* Tl2HSBr (space group P21/m): r2SCAN hole effective mass (harmonic mean over directions) 0.821 m₀
* rhombohedral BaCdS2O8 (space group R-3, no. 148): LDA (remark: doubtful) hole effective mass (harmonic mean over directions) 3.478 m₀
* monoclinic ordered Ca2MgSb1.5As0.5 (space group Cm, no. 8): r2SCAN hole effective mass (harmonic mean over directions) 0.405 m₀
* rhombohedral RbLi2As (space group R-3m, no. 166): r2SCAN hole effective mass (harmonic mean over directions) 0.405 m₀
* orthorhombic Al2GeO5 (space group Cmcm, no. 63): HLE17 (remark: doubtful) hole effective mass (harmonic mean over directions) 2.357 m₀
* tetragonal RbNaCdS2 (space group I-4m2, no. 119): LDA hole effective mass (harmonic mean over directions) 0.691 m₀
* cubic VCoSi (space group F-43m, no. 216): AM05 hole effective mass (harmonic mean over directions) 0.676 m₀
* rhombohedral CaSnTe2 (space group R-3m, no. 166): rSCAN hole effective mass (harmonic mean over directions) 0.242 m₀